We ran DFT (PBEsol) on AuPbAs in P3m1 (on the lattice of AuSbAs) (remark: doubtful) and found that its mean Fermi velocity ⟨vF⟩ is 9.845 10⁵ m/s. We ran HSEsol on NbCu2 in I4/mmm, #139 (remark: doubtful) and found that its mean Fermi velocity ⟨vF⟩ is 6.439 10⁵ m/s. When BeZn2 in I4/mmm, #139 is calculated with DFT (PBEsol) (remark: doubtful), the mean Fermi velocity ⟨vF⟩ is 10.78 10⁵ m/s. We ran HSE06 hybrid DFT on TaNi2Al in P4/mmm, #123 (remark: doubtful) and found that its mean Fermi velocity ⟨vF⟩ is 5.722 10⁵ m/s. When Cu2IrAg in P4/mmm, #123 is calculated with MS-B86bl (remark: doubtful), the mean Fermi velocity ⟨vF⟩ is 4.745 10⁵ m/s. We ran r2SCAN meta-GGA on Ba3Ca in Fm-3m, #225 (at the lattice parameters of Ba3Sr) (remark: doubtful) and found that its mean Fermi velocity ⟨vF⟩ is 1.950 10⁵ m/s. When MgYAuGa in F-43m, #216 (+2% [110] uniaxial strain, lateral dimensions fixed) is calculated with HSE06 hybrid DFT, the mean Fermi velocity ⟨vF⟩ is 8.807 10⁵ m/s, the strain energy Es is 2.952 meV per atom and the tension-positive uniaxial stress is 2.277 GPa. We ran rSCAN on Ni2AuAl in P4/mmm, #123 and found that its mean Fermi velocity ⟨vF⟩ is 2.789 10⁵ m/s. When PtSb2 in Fm-3m, #225 is calculated with r2SCAN+rVV10 (remark: doubtful), the mean Fermi velocity ⟨vF⟩ is 7.368 10⁵ m/s. When MoAu2Cu in P4/mmm, #123 is calculated with AM05 (remark: doubtful), the mean Fermi velocity ⟨vF⟩ is 4.435 10⁵ m/s. We ran DFT (PBEsol) on VWTaRu in F-43m, #216 (remark: doubtful) and found that its mean Fermi velocity ⟨vF⟩ is 3.128 10⁵ m/s. We ran r2SCAN meta-GGA on CaTiPd2 in P4/mmm, #123 (at the lattice parameters of CaTiNi2) (remark: doubtful) and found that its mean Fermi velocity ⟨vF⟩ is 3.276 10⁵ m/s. When Ni2CuGa in P4/mmm, #123 (+2.25% shear, axes [110] and [001]) is calculated with OFR2 (remark: doubtful), the mean Fermi velocity ⟨vF⟩ is 3.783 10⁵ m/s. When In2CuAu in Amm2 is calculated with rev-vdW-DF2 (remark: doubtful), the mean Fermi velocity ⟨vF⟩ is 10.02 10⁵ m/s. We ran HISS on ZnRh2In in Fm-3m, #225 (at the lattice parameters of LiRh2In) (remark: doubtful) and found that its mean Fermi velocity ⟨vF⟩ is 9.605 10⁵ m/s. We ran rSCAN on TiTaMoRh in F-43m, #216 and found that its mean Fermi velocity ⟨vF⟩ is 3.921 10⁵ m/s.